| Crystal | Symmetry | System | expt. | Method | Result |
|---|---|---|---|---|---|
| hexagonal ordered K0.5Li0.5AlSb | No. 187 | - | - | r²SCAN+rVV10 | volume 27 Å³ per atom |
| monoclinic WO3 | No. 6 | - | - | r²SCAN+U, at 0 K, by one route | spontaneous polarisation 47.6 μC/cm² |
| cubic MgPtTe | No. 216 | - | - | phonons alone in r²SCAN, at 300 K | mean free path of electrons at 300 K in r2SCAN 12.2 nm |
| Pb2YSbO6 | Fm-3m | - | - | r²SCAN, averaged at 300 K | mean hole mass 1.86 mₑ |
| tetragonal LiSrN | No. 129 | - | - | r²SCAN+rVV10 | formation energy -0.6 eV per atom |
| orthorhombic YCu | No. 63 | - | - | DFT (r2SCAN) | density 5.88 g/cm³; energy above competing phases 11 meV/atom; cohesive energy 4.24 eV/atom; states at Fermi level 0.83 per eV per atom |
| cubic LiPd2Te | No. 225 | - | - | DFT (r2SCAN) | density 8.78 g/cm³; energy above competing phases 88 meV/atom; cohesive energy 3.52 eV/atom; states at Fermi level 0.37 per eV per atom |
| monoclinic ordered LiSb0.5As0.5 | No. 14 | - | - | DFT (r2SCAN) | density 4.16 g/cm³; energy above competing phases 61 meV/atom; cohesive energy 2.64 eV/atom |
| tetragonal CoBeGa2 | No. 139 | - | - | a learned potential, on a structure that the potential relaxed and DFT didn't | volume by a learned potential, on a structure that it relaxed and DFT didn't 11.86 Å³ per atom; formation energy by a learned potential, on a structure that it relaxed and DFT didn't -0.084 eV per atom; energy above rivals by a learned potential, on a structure that it relaxed and DFT didn't 193 meV per atom |
| orthorhombic LiTlHfTe3 | No. 63 | - | - | DFT (r2SCAN) | volume 30 Å³ per atom |
| epsilon-Fe2N | No. 162 | - | Fe2N (orthorhombic, Pbcn): formation enthalpy -3.8 kJ/mol (298 K) | DFT (r2SCAN) | formation energy 0.0 eV per atom |
| Cu3Tl2In2Ga8 | I4/mmm | - | - | DFT (PBEsol) | formation energy 0.0 eV per atom |
| orthorhombic NaSb3O4Cl2 | No. 38 | - | - | hybrid DFT (HSE06) | calculated least direct gap 3.47 eV |
| half-Heusler ZrPtSn | - | temperature: 300 | - | Boltzmann equation in r²SCAN | mean lattice thermal conductivity in r2SCAN at 300 K 16.5 W/(m K) |
| tetragonal Zn2GeSe4 | No. 121 | - | - | hybrid DFT (HSE06) | calculated band gap 2.3 eV |
| triclinic KAsF6 | No. 2 | - | - | r²SCAN+rVV10 | net magnetic moment 0.0 μB per atom |
| tetragonal NaPd3H2 | No. 123 | - | - | DFT (r2SCAN) | volume 11 Å³ per atom |
| tetragonal BaMn2As2 | No. 139 | - | - | DFT (r2SCAN) | density-of-states mass of the electrons 0.64 mₑ; electron mass in the lightest direction 0.29 mₑ; electron mass in the heaviest direction 0.97 mₑ; electrons' distance to the next band at their edge 0.45 eV; density-of-states mass of the holes 1.69 mₑ; hole mass in the lightest direction 0.48 mₑ |
| orthorhombic SnICl | No. 62 | window: 150 450 | - | r²SCAN+rVV10 | highest vibration at the zone centre, without the longitudinal shift 193 cm⁻¹ |
| rhombohedral LiPtO3 | No. 161 | - | - | a learned potential, which relaxed it where DFT didn't | volume, as a learned potential alone relaxes it 9.57 Å³ per atom; formation energy, as a learned potential alone relaxes it -0.946 eV per atom; energy above rivals, as a learned potential alone relaxes it 166 meV per atom |
| trigonal CaMg2Sb2 | No. 164 | - | - | an optimally tuned hybrid (PBE-based, with a spin-orbit correction) | calculated excess of the least direct gap over the band gap, by the optimally tuned hybrid 0.75 eV |
| orthorhombic ScPtBe | No. 63 | - | - | DFT (r2SCAN) | calculated band gap 0.0 eV |
| Cd(OH)F | Pmn21 | - | - | DFT (r2SCAN) | density 5.36 g/cm³; energy above competing phases 9 meV/atom; cohesive energy 3.47 eV/atom |
| cubic Na3SbSe4 | I-43m | - | - | DD-RSH-CAM with spin-orbit coupling | calculated excess of the least direct gap over the band gap by DD-RSH-CAM 0.00 eV |
| orthorhombic RhO(OH) | No. 31 | - | - | r²SCAN, for one domain at 0 K | size of the longitudinal piezoelectric coefficient d along c 0.8 pC/N |
| monoclinic SrSbH | No. 11 | - | - | r²SCAN+rVV10 | calculated band gap 0.0 eV |
| Al2TeSe4 | I4/m | - | - | r²SCAN+rVV10 | formation energy -0.7 eV per atom |
| cubic LiLa2Ru | No. 225 | - | - | DFT (r2SCAN) | formation energy -0.1 eV per atom |
| orthorhombic AuBrCl2 | No. 20 | - | - | rev-vdW-DF2 | density 5.21 g/cm³ |
| orthorhombic KNaS | No. 62 | - | - | DFT (r2SCAN) | net magnetic moment 0.0 μB per atom |
| Sc2IrH2 | I4/mmm | - | - | DFT (r2SCAN) | resistivity at 300 K 12 μΩ cm |
| monoclinic DyCl3 | No. 12 | temperature: 300 | - | Boltzmann equation in r²SCAN+rVV10 | mean lattice thermal conductivity at 300 K by the Boltzmann equation in r2SCAN 0.93 W/(m K); lattice thermal conductivity in its worst direction at 300 K by the Boltzmann equation in r2SCAN 0.47 W/(m K); ratio of the lattice thermal conductivity in r2SCAN with dispersion forces at 300 K in the best direction to that in the worst 2.5; mean width of the phonons, as a share of their frequency, in r2SCAN with dispersion forces at 300 K 4.6 %; share of the lattice thermal conductivity that is tunnelling between modes at 300 K by the Boltzmann equation in r2SCAN 13 % |